First-principles data

## cubic MgZn7Se8 [#216], point defect Ca_Mg, alloy with ordered site occupancies
DD-RSH-CAM results
remark: a charge may not be stable; a further charge may be stable
most positive thermodynamically stable charge state: 2 e
lower limit of the stable charge states: 0.00 e

## cubic tantalum carbide [#225], unsupported 1.74-nm-thick nanosheet with (110) faces, made, 11 atomic layers thick, [1-10] transport at 300 K, states projected onto atom-centered spheres
r²SCAN results
proportion of the total ballistic conductance G_bal on the Ta and C atoms of plane 1 from the top: 15.0 %
proportion of the total ballistic conductance G_bal on the Ta and C atoms of plane 2 from the top: 7.2 %
proportion of the total ballistic conductance G_bal on the Ta and C atoms of plane 3 from the top: 7.0 %
proportion of the total ballistic conductance G_bal on the Ta and C atoms of plane 4 from the top: 9.3 %
proportion of the total ballistic conductance G_bal on the Ta and C atoms of plane 5 from the top: 8.0 %
proportion of the total ballistic conductance G_bal on the Ta and C atoms of plane 6 from the top: 6.8 %

## monoclinic IGZO [#10], N_O–Zn_Ga complex, ordered cation arrangement, at the O site with 2 Ga and 2 Zn nearest neighbours, mean distance 1.99 Å, net magnetization 2 μB in charge state +2 and 1 μB in charge state +1, metastable structure in charge state +2
r²SCAN results
remark: one charge is never the lowest (negative U); such barriers missed their lab check, and real ones can be far lower
classical hole capture barrier at charge +1 from the configuration coordinate diagram: 0.16 eV

## silicon dangling bond backed by two Si and one O near the interface of SiO2 on Si0.75Ge0.25(001) biaxially strained to Si, 0.7 Å into the Si0.75Ge0.25 from interface 2, total charge +1, reaction: Si-H → bare Si + H on a nearby anion
HISS results
remark: one path at one site in one model; the same calculation in HSE06 missed its lab check
backward barrier: 0.12 eV